Simulation summary

1. InGaZnO4 in the amorphous phase, O atom (bonded to 3 In and 1 Ga; 2.86 Å from the defect) at interstitial H (charge +1; as a hydroxyl; nearest metals In at 2.6 Å, In at 2.6 Å, In at 2.8 Å, Ga at 3.3 Å and In at 3.3 Å): r²SCAN (remark: such values missed their lab check; a learned potential made the glass) ¹⁷O QCC (C_Q) 4.78 MHz, asymmetry parameter of the nuclear quadrupole interaction 0.48